Within G0W0@ωB97X-D3(BJ)//ωB97X-D3(BJ), gaseous AsMe2(OSiMe3) (name: dimethyl(trimethylsiloxy)arsine) is found to have a binding energy of occupied level 1, counted from the highest, with levels of like energy grouped of 8.8 eV, a binding energy of occupied level 2, counted from the highest, with levels of like energy grouped of 10.0 eV, a binding energy of occupied level 3, counted from the highest, with levels of like energy grouped of 10.7 eV, a binding energy of occupied level 4, counted from the highest, with levels of like energy grouped of 11.1 eV, a binding energy of occupied level 5, counted from the highest, with levels of like energy grouped of 12.4 eV and a binding energy of occupied level 6, counted from the highest, with levels of like energy grouped of 12.5 eV.
gaseous PCl2 (name: phosphorus dichloride) was studied in G0W0@ωB97X-D3(BJ)//ωB97X-D3(BJ) (remark: not checked against measurements), where its binding energy of occupied level 1, counted from the highest, with levels of like energy grouped equals 9.0 eV, its binding energy of occupied level 2, counted from the highest, with levels of like energy grouped equals 11.3 eV, its binding energy of occupied level 3, counted from the highest, with levels of like energy grouped equals 11.7 eV, its binding energy of occupied level 4, counted from the highest, with levels of like energy grouped equals 12.1 eV, its binding energy of occupied level 5, counted from the highest, with levels of like energy grouped equals 12.7 eV and its binding energy of occupied level 6, counted from the highest, with levels of like energy grouped equals 13.3 eV.
Within G0W0@ωB97X-D3(BJ)//ωB97X-D3(BJ), gaseous 2-C4F6 (name: hexafluoro-2-butyne) is found to have a binding energy of occupied level 1, counted from the highest, with levels of like energy grouped of 12.8 eV, a binding energy of occupied level 2, counted from the highest, with levels of like energy grouped of 15.6 eV, a binding energy of occupied level 3, counted from the highest, with levels of like energy grouped of 15.9 eV, a binding energy of occupied level 4, counted from the highest, with levels of like energy grouped of 16.2 eV, a binding energy of occupied level 5, counted from the highest, with levels of like energy grouped of 16.6 eV and a binding energy of occupied level 6, counted from the highest, with levels of like energy grouped of 17.6 eV.
gaseous SnHCl (name: chlorohydridotin) was studied in G0W0@ωB97X-D3(BJ)//ωB97X-D3(BJ), where its binding energy of occupied level 1, counted from the highest, with levels of like energy grouped equals 9.4 eV.
gaseous Ga(OH)3 (name: trihydroxogallium) was studied in G0W0@ωB97X-D3(BJ)//ωB97X-D3(BJ), where its binding energy of occupied level 1, counted from the highest, with levels of like energy grouped equals 11.9 eV.
Within G0W0@ωB97X-D3(BJ)//ωB97X-D3(BJ), gaseous TiCpCl2 (name: dichloro(cyclopentadienyl)titanium) (remark: not checked against measurements) is found to have a binding energy of occupied level 1, counted from the highest, with levels of like energy grouped of 8.2 eV, a binding energy of occupied level 2, counted from the highest, with levels of like energy grouped of 9.7 eV, a binding energy of occupied level 3, counted from the highest, with levels of like energy grouped of 10.1 eV, a binding energy of occupied level 4, counted from the highest, with levels of like energy grouped of 11.5 eV, a binding energy of occupied level 5, counted from the highest, with levels of like energy grouped of 11.7 eV and a binding energy of occupied level 6, counted from the highest, with levels of like energy grouped of 12.2 eV.
Within G0W0@ωB97X-D3(BJ)//ωB97X-D3(BJ), gaseous Cr(PF3)3 (name: tris(trifluorophosphine)chromium) (remark: not checked against measurements; a ground state's spin is unsure) is found to have a binding energy of occupied level 1, counted from the highest, with levels of like energy grouped of 6.8 eV, a binding energy of occupied level 2, counted from the highest, with levels of like energy grouped of 7.3 eV, a binding energy of occupied level 3, counted from the highest, with levels of like energy grouped of 8.4 eV, a binding energy of occupied level 4, counted from the highest, with levels of like energy grouped of 8.6 eV, a binding energy of occupied level 5, counted from the highest, with levels of like energy grouped of 8.8 eV and a binding energy of occupied level 6, counted from the highest, with levels of like energy grouped of 12.4 eV.
Within G0W0@ωB97X-D3(BJ)//ωB97X-D3(BJ), gaseous InF2(NH2) (name: amidodifluoroindium) is found to have a binding energy of occupied level 1, counted from the highest, with levels of like energy grouped of 10.9 eV.
Within G0W0@ωB97X-D3(BJ)//ωB97X-D3(BJ), gaseous MeCN (name: acetonitrile) is found to have a binding energy of occupied level 1, counted from the highest, with levels of like energy grouped of 12.6 eV, a binding energy of occupied level 2, counted from the highest, with levels of like energy grouped of 13.4 eV, a binding energy of occupied level 3, counted from the highest, with levels of like energy grouped of 16.4 eV and a binding energy of occupied level 4, counted from the highest, with levels of like energy grouped of 17.6 eV.
gaseous Ni(CO)3(thf) (name: tricarbonyl(tetrahydrofuran)nickel) was studied in G0W0@ωB97X-D3(BJ)//ωB97X-D3(BJ) (remark: not checked against measurements), where its binding energy of occupied level 1, counted from the highest, with levels of like energy grouped equals 7.5 eV, its binding energy of occupied level 2, counted from the highest, with levels of like energy grouped equals 8.3 eV, its binding energy of occupied level 3, counted from the highest, with levels of like energy grouped equals 11.0 eV, its binding energy of occupied level 4, counted from the highest, with levels of like energy grouped equals 12.6 eV, its binding energy of occupied level 5, counted from the highest, with levels of like energy grouped equals 12.7 eV and its binding energy of occupied level 6, counted from the highest, with levels of like energy grouped equals 13.1 eV.
gaseous NFBr2 (name: dibromofluoroamine) was studied in G0W0@ωB97X-D3(BJ)//ωB97X-D3(BJ), where its binding energy of occupied level 1, counted from the highest, with levels of like energy grouped equals 10.6 eV, its binding energy of occupied level 2, counted from the highest, with levels of like energy grouped equals 11.1 eV, its binding energy of occupied level 3, counted from the highest, with levels of like energy grouped equals 11.5 eV, its binding energy of occupied level 4, counted from the highest, with levels of like energy grouped equals 12.1 eV, its binding energy of occupied level 5, counted from the highest, with levels of like energy grouped equals 13.4 eV and its binding energy of occupied level 6, counted from the highest, with levels of like energy grouped equals 14.2 eV.
gaseous CFBrI (name: bromofluoroiodomethyl radical) was studied in G0W0@ωB97X-D3(BJ)//ωB97X-D3(BJ) (remark: not checked against measurements), where its binding energy of occupied level 1, counted from the highest, with levels of like energy grouped equals 8.8 eV, its binding energy of occupied level 2, counted from the highest, with levels of like energy grouped equals 10.4 eV, its binding energy of occupied level 3, counted from the highest, with levels of like energy grouped equals 10.8 eV, its binding energy of occupied level 4, counted from the highest, with levels of like energy grouped equals 11.7 eV, its binding energy of occupied level 5, counted from the highest, with levels of like energy grouped equals 11.9 eV and its binding energy of occupied level 6, counted from the highest, with levels of like energy grouped equals 12.7 eV.
Within G0W0@ωB97X-D3(BJ)//ωB97X-D3(BJ), gaseous SiH(NHtBu) (name: (tert-butylamido)hydridosilicon) is found to have a binding energy of occupied level 1, counted from the highest, with levels of like energy grouped of 8.6 eV, a binding energy of occupied level 2, counted from the highest, with levels of like energy grouped of 9.9 eV, a binding energy of occupied level 3, counted from the highest, with levels of like energy grouped of 11.8 eV, a binding energy of occupied level 4, counted from the highest, with levels of like energy grouped of 12.4 eV, a binding energy of occupied level 5, counted from the highest, with levels of like energy grouped of 13.5 eV and a binding energy of occupied level 6, counted from the highest, with levels of like energy grouped of 14.2 eV.
Within G0W0@ωB97X-D3(BJ)//ωB97X-D3(BJ), gaseous Hf(NHMe)4 (name: tetrakis(methylamido)hafnium) (remark: not checked against measurements) is found to have a binding energy of occupied level 1, counted from the highest, with levels of like energy grouped of 8.3 eV, a binding energy of occupied level 2, counted from the highest, with levels of like energy grouped of 8.7 eV, a binding energy of occupied level 3, counted from the highest, with levels of like energy grouped of 8.9 eV, a binding energy of occupied level 4, counted from the highest, with levels of like energy grouped of 11.4 eV, a binding energy of occupied level 5, counted from the highest, with levels of like energy grouped of 11.8 eV and a binding energy of occupied level 6, counted from the highest, with levels of like energy grouped of 13.7 eV.
Within G0W0@ωB97X-D3(BJ)//ωB97X-D3(BJ), gaseous [GaF3]2 (name: gallium trifluoride dimer) is found to have a binding energy of occupied level 1, counted from the highest, with levels of like energy grouped of 15.4 eV.
gaseous RuMeCl (name: chloro(methyl)ruthenium) was studied in G0W0@ωB97X-D3(BJ)//ωB97X-D3(BJ) (remark: not checked against measurements; a ground state's spin is unsure), where its binding energy of occupied level 1, counted from the highest, with levels of like energy grouped equals 9.1 eV, its binding energy of occupied level 2, counted from the highest, with levels of like energy grouped equals 9.5 eV, its binding energy of occupied level 3, counted from the highest, with levels of like energy grouped equals 10.1 eV, its binding energy of occupied level 4, counted from the highest, with levels of like energy grouped equals 10.4 eV, its binding energy of occupied level 5, counted from the highest, with levels of like energy grouped equals 10.9 eV and its binding energy of occupied level 6, counted from the highest, with levels of like energy grouped equals 11.2 eV.
Within G0W0@ωB97X-D3(BJ)//ωB97X-D3(BJ), gaseous MgCl(NEt2) (name: chloro(diethylamido)magnesium) is found to have a binding energy of occupied level 1, counted from the highest, with levels of like energy grouped of 7.9 eV.
gaseous MnO2Cl (name: chlorodioxomanganese) was studied in G0W0@ωB97X-D3(BJ)//ωB97X-D3(BJ) (remark: not checked against measurements; a ground state's spin is unsure), where its binding energy of occupied level 1, counted from the highest, with levels of like energy grouped equals 11.3 eV, its binding energy of occupied level 2, counted from the highest, with levels of like energy grouped equals 12.1 eV, its binding energy of occupied level 3, counted from the highest, with levels of like energy grouped equals 12.1 eV, its binding energy of occupied level 4, counted from the highest, with levels of like energy grouped equals 12.3 eV, its binding energy of occupied level 5, counted from the highest, with levels of like energy grouped equals 12.5 eV and its binding energy of occupied level 6, counted from the highest, with levels of like energy grouped equals 12.9 eV.
Within G0W0@ωB97X-D3(BJ)//ωB97X-D3(BJ), gaseous SnMe3(SiCl3) (name: trimethyl(trichlorosilyl)tin) is found to have a binding energy of occupied level 1, counted from the highest, with levels of like energy grouped of 9.7 eV.
Within G0W0@ωB97X-D3(BJ)//ωB97X-D3(BJ), gaseous SeH(vinyl) (name: hydrido(vinyl)selenium) is found to have a binding energy of occupied level 1, counted from the highest, with levels of like energy grouped of 8.7 eV, a binding energy of occupied level 2, counted from the highest, with levels of like energy grouped of 11.5 eV, a binding energy of occupied level 3, counted from the highest, with levels of like energy grouped of 11.9 eV, a binding energy of occupied level 4, counted from the highest, with levels of like energy grouped of 13.2 eV, a binding energy of occupied level 5, counted from the highest, with levels of like energy grouped of 15.1 eV and a binding energy of occupied level 6, counted from the highest, with levels of like energy grouped of 16.0 eV.
gaseous EtOH (name: ethanol) was studied in G0W0@ωB97X-D3(BJ)//ωB97X-D3(BJ), where its binding energy of occupied level 1, counted from the highest, with levels of like energy grouped equals 10.9 eV, its binding energy of occupied level 2, counted from the highest, with levels of like energy grouped equals 12.5 eV, its binding energy of occupied level 3, counted from the highest, with levels of like energy grouped equals 13.5 eV, its binding energy of occupied level 4, counted from the highest, with levels of like energy grouped equals 13.9 eV, its binding energy of occupied level 5, counted from the highest, with levels of like energy grouped equals 14.4 eV and its binding energy of occupied level 6, counted from the highest, with levels of like energy grouped equals 16.4 eV.
Within G0W0@ωB97X-D3(BJ)//ωB97X-D3(BJ), gaseous RuH2(CO)2 (name: dicarbonyldihydridoruthenium) (remark: not checked against measurements) is found to have a binding energy of occupied level 1, counted from the highest, with levels of like energy grouped of 8.6 eV, a binding energy of occupied level 2, counted from the highest, with levels of like energy grouped of 9.2 eV, a binding energy of occupied level 3, counted from the highest, with levels of like energy grouped of 11.6 eV, a binding energy of occupied level 4, counted from the highest, with levels of like energy grouped of 11.8 eV, a binding energy of occupied level 5, counted from the highest, with levels of like energy grouped of 14.2 eV and a binding energy of occupied level 6, counted from the highest, with levels of like energy grouped of 15.9 eV.
Within G0W0@ωB97X-D3(BJ)//ωB97X-D3(BJ), gaseous HfF2(NH3) (name: amminedifluorohafnium) (remark: not checked against measurements; the spin-orbit correction may lower a closed shell slightly too much) is found to have a binding energy of occupied level 1, counted from the highest, with levels of like energy grouped of 6.2 eV, a binding energy of occupied level 2, counted from the highest, with levels of like energy grouped of 13.7 eV, a binding energy of occupied level 3, counted from the highest, with levels of like energy grouped of 14.0 eV, a binding energy of occupied level 4, counted from the highest, with levels of like energy grouped of 14.5 eV, a binding energy of occupied level 5, counted from the highest, with levels of like energy grouped of 15.1 eV and a binding energy of occupied level 6, counted from the highest, with levels of like energy grouped of 15.4 eV.
gaseous NbCl4(OtBu) (name: (tert-butoxo)tetrachloroniobium) was studied in G0W0@ωB97X-D3(BJ)//ωB97X-D3(BJ) (remark: not checked against measurements), where its binding energy of occupied level 1, counted from the highest, with levels of like energy grouped equals 10.5 eV, its binding energy of occupied level 2, counted from the highest, with levels of like energy grouped equals 11.0 eV, its binding energy of occupied level 3, counted from the highest, with levels of like energy grouped equals 11.2 eV, its binding energy of occupied level 4, counted from the highest, with levels of like energy grouped equals 11.3 eV, its binding energy of occupied level 5, counted from the highest, with levels of like energy grouped equals 11.6 eV and its binding energy of occupied level 6, counted from the highest, with levels of like energy grouped equals 12.3 eV.